| crystal | space group | system | method | remark | result |
|---|---|---|---|---|---|
| BaMgAg | - | (001) film, about 9 Å thick (on the ordered crystal's own axes), with Eu for the outermost Ba | HSE | doubtful | density of states within about 0.2 eV of the Fermi level 0.544 states/eV per atom |
| hexagonal AgIn$_3$Pt$_2$Y$_3$ | P$\bar{6}$2m | (10$\bar{1}$0)-oriented surface, thickness t = 13.3 Å | TM | doubtful: it includes the strain energy of another functional's geometry | surface energy 1.64 J/m2 |